Simulation summary

r2SCAN+rVV10 gives La2ZnSnBi3 (P-4m2) a quadrupole coupling size (Zn) of 3.66 MHz, a highest NQR line (Zn) of 1.10 MHz, a field gradient Vzz (Sn) of -32.4 ×10²¹ V/m² and a field gradient's asymmetry (Sn) of 0.00.

r2SCAN+rVV10 shifted to the HSE06 gap gives MgIn2Te4 (R-3m) a refractive index at long wavelengths of 2.86, an electronic permittivity of 8.18, a refractive index at 589 nm of 3.23, a birefringence at long wavelengths of 0.301, a birefringence at 589 nm of 0.603 and an onset of direct absorption at 1 per μm of 1.55 eV.

r2SCAN+U gives Sr2ScWO6 (P21/c) a distance to the next valence band of its spin of 0.00 eV.

r2SCAN+rVV10 gives C8H34Al2N6O16P4 (P-1) a shear modulus of 11.9 GPa, a Young's modulus of 32.2 GPa, a Poisson ratio of 0.35, a density of 1.80 g/cm³, a hydrostatic bulk modulus of 33.0 GPa and a universal anisotropy index of 2.4.

r²SCAN gives Gd3NiGa5 (P-62m) a nearest neighbours (Ni–Ga) of 2.66 Å, a nearest neighbours (Ga–Ga) of 2.72 Å and a nearest neighbours (Gd–Ni) of 2.79 Å.

r²SCAN gives ordered Hf2.5Zr1.5N (Ibam) an electrons per atom (filled shells, Hf 5d) of 2.9, a band centre from the Fermi level (filled shells, Hf 5d) of -1.65 eV, an electrons per atom (filled shells, Zr 4d) of 2.9, a band centre from the Fermi level (filled shells, Zr 4d) of -1.81 eV, an electrons per atom (filled shells, N 2p) of 4.1 and a band centre from the Fermi level (filled shells, N 2p) of -5.01 eV.

r²SCAN predicts that La2Rh5Ga2Sn (P4/mbm) has a resistivity times mean free path along worst axis of 45.3 ×10⁻¹⁶ Ω m².

r2SCAN+U gives TlLa2NiO6 (P21/c) a magnetic moment of 0.10 μB/atom.